Simulation summary

gaseous SnEt3Cl⁺, doublet, cation of: chlorotriethyltin; ωB97X-D3(BJ); highest Hirshfeld spin population on one ethyl ligand: 0.71; Hirshfeld spin density on Cl: 0.04
gaseous GeEt3Cl⁺, doublet, cation of: chlorotriethylgermane; ωB97X-D3(BJ); highest Hirshfeld spin population on one ethyl ligand: 0.67; Hirshfeld spin density on Cl: 0.06
gaseous ZnEt2(NHMe2)⁺, doublet, cation of: (dimethylamine)diethylzinc; ωB97X-D3(BJ); highest Hirshfeld spin population on one ethyl ligand: 0.73; Hirshfeld spin population on the dimethylamine ligand: 0.01